Ba2InIrO6 [P-3m1]
functional: r²SCAN
remark: the magnetic order is undecided
magnetic moment: 0.20 μB per atom